DFT results

We ran r2SCAN ΔSCF on r2SCAN+rVV10 geometries on a surface Ir atom (bonded to 9 Ir, and to Br of the adsorbate; 1.2 Å below the adsorbate-free surface's top heavy atom; one of 5 alike) beside reacted TiBr4 (split into Br3Ti (on Ir and O) and Br (on Ir)) on Ir(111) surface with a 1/4 ML (2×2) oxygen overlayer in fcc hollow sites (surface concentration Γ = 0.98 nm⁻²) (remark: its lab check passed, but had no case like this; other products may be lower) and found that its Ir 4f7/2 core-level binding energy (CLBE, Fermi-level reference, aligned to one measured peak) is 60.48 eV, its ΔEB(Ir 4f7/2) relative to the substrate line is -0.33 eV, its initial-state contribution to the Ir 4f7/2 core-level shift relative to the substrate peak is -0.38 eV and its final-state term of ΔEB(Ir 4f7/2) relative to the substrate peak is 0.05 eV.